First-principles data

orthorhombic potassium chlorate [Pnma, no. 62], (011) face, O-terminated, with O and Cl beneath, from the bulk band edges; HSE06; electron affinity (EA) 0.30 eV
monoclinic Zr<sub>2</sub>O(AsO<sub>4</sub>)<sub>2</sub> [C2/m, no. 12], (001) face, ZrO<sub>3</sub>-terminated, with OAs beneath, from the bulk band edges; r2SCAN; electron affinity (EA) 1.85 eV
AgSiTeO6 [C2/c], (110) surface, ending in Si over 2 O (out of TeO2), O, O, Te (out of TeO2) and Ag2O4, from the bulk band edges; r2SCAN; electron affinity (EA) 5.58 eV
tetragonal BiOSe [I4/mmm, no. 139], (103) face, OSe-terminated, with 2 Bi beneath, from the bulk band edges; HSE06; electron affinity (EA) 4.20 eV